Simulation summary

- iron molybdenum sulfide (FeMo2S4) (space group C2/c, #15): DFT (r2SCAN) shear modulus 59.8 GPa, Young's modulus 150 GPa, Poisson ratio 0.25, density 5.42 g/cm³, hydrostatic bulk modulus 98.4 GPa, universal anisotropy index 0.59
- ruthenium hafnium silicide (Ru2HfSi) (space group P4/mmm, #123): hybrid DFT (HSE06) computed band gap 0.00 eV
- Zr-Nb-Fe compound ZrNbFe4 (space group F-43m, #216): DFT (r2SCAN) colour CIELAB (L*) 81, colour CIELAB (a*) -1, colour CIELAB (b*) 3, colour CIELAB (C*) 3
- sodium strontium bismuth phosphide (Na3Sr3Bi2P) (space group P-62m, #189): r2SCAN+rVV10 hole mass (in the ab plane) 1.9 m_e, hole mass (along c) 0.12 m_e
- kukharenkoite-(La) (Ba2La(CO3)3F): DFT (r2SCAN) electrons per atom (filled shells, C 2p) 1.4, band centre from the valence band top (filled shells, C 2p) -6.03 eV, electrons per atom (filled shells, O 2p) 4.8, band centre from the valence band top (filled shells, O 2p) -3.22 eV, electrons per atom (filled shells, F 2p) 5.7, band centre from the valence band top (filled shells, F 2p) -3.35 eV
- C9H21AuBr5P (space group Cc): r2SCAN+rVV10 energy above hull 33 meV/atom, cohesive energy 3.81 eV/atom, density 2.89 g/cm³, formation energy with spin-orbit coupling -0.211 eV/atom
- VTe4O12 (space group P1): DFT (r2SCAN) volume 13.5 Å³/atom
- CsKGeBr4 (space group I4mm, #107): r2SCAN+rVV10 nearest neighbours (Ge–Br) 2.65 Å, nearest neighbours (K–Br) 3.28 Å, nearest neighbours (Cs–Br) 3.46 Å